{"compound": "CuAu2PS4", "space_group": "P1, no. 1", "system": "T = 300 K", "method": "r2SCAN meta-GGA", "ω at 50% κph accumulation [cm^-1]": 20, "ω at 90% κph accumulation [cm^-1]": 48}
{"compound": "Y2CS", "space_group": "R-3m", "system": "at 600 K", "method": "r2SCAN meta-GGA", "ω at 50% κph accumulation [cm^-1]": 95, "ω at 90% κph accumulation [cm^-1]": 224}
{"compound": "La2Fe2S5", "space_group": "Cmc21", "system": "at 300 K", "method": "r2SCAN meta-GGA", "ω at 50% κph accumulation [cm^-1]": 42, "ω at 90% κph accumulation [cm^-1]": 146}
{"compound": "Hf3Zn3N", "space_group": "Fd-3m, no. 227", "system": "T = 600 K", "method": "r2SCAN meta-GGA", "ω at 50% κph accumulation [cm^-1]": 49, "ω at 90% κph accumulation [cm^-1]": 139}
{"compound": "AgHgF4", "space_group": "I4/mcm, no. 140", "system": "T = 300 K", "method": "r2SCAN meta-GGA", "ω at 50% κph accumulation [cm^-1]": 39, "ω at 90% κph accumulation [cm^-1]": 203}
{"compound": "wolframite-type ZnMoO4", "system": "T = 600 K", "method": "r2SCAN meta-GGA", "ω at 50% κph accumulation [cm^-1]": 96, "ω at 90% κph accumulation [cm^-1]": 690}
{"compound": "Cu6GeMoS8", "space_group": "P63mc", "system": "at 600 K", "method": "r2SCAN meta-GGA", "ω at 50% κph accumulation [cm^-1]": 36, "ω at 90% κph accumulation [cm^-1]": 55}
{"compound": "Cs2Zn3S4", "space_group": "Ibam, no. 72", "system": "T = 300 K", "method": "r²SCAN+rVV10", "ω at 50% κph accumulation [cm^-1]": 34, "ω at 90% κph accumulation [cm^-1]": 109}
{"compound": "Ca3(BO3)P", "space_group": "P63/mmc", "system": "at 600 K", "method": "r2SCAN meta-GGA", "ω at 50% κph accumulation [cm^-1]": 74, "ω at 90% κph accumulation [cm^-1]": 222}
{"compound": "Ca2CdTeO6", "space_group": "P21/c, no. 14", "system": "T = 300 K", "method": "r2SCAN meta-GGA", "ω at 50% κph accumulation [cm^-1]": 58, "ω at 90% κph accumulation [cm^-1]": 232}
{"compound": "Ba3LaS4", "space_group": "P2/c, no. 13", "system": "T = 600 K", "method": "r²SCAN+rVV10", "ω at 50% κph accumulation [cm^-1]": 49, "ω at 90% κph accumulation [cm^-1]": 70}
{"compound": "Zn2SiO5", "space_group": "Imm2, no. 44", "system": "T = 300 K", "method": "r2SCAN meta-GGA", "ω at 50% κph accumulation [cm^-1]": 46, "ω at 90% κph accumulation [cm^-1]": 103}